| compound | symmetry | case | measured | functional | remark | result |
|---|---|---|---|---|---|---|
| ordered Zn0.5Mg0.5O | P4/nmm, No. 129 | with the lattice vectors of SnMgO2 | Zn0.5Mg0.5O (alloy): band gap = 4.5 eV (film) | DFT (PBE) | - | calculated energy band gap 0.50 eV |
| ordered SrZr0.5Ti0.5O3 | I4/m, No. 87 | -0.75% strain applied along the [110] axis | - | rev-vdW-DF2 | doubtful | hole effective mass (harmonic mean over directions) 1.899 m_e |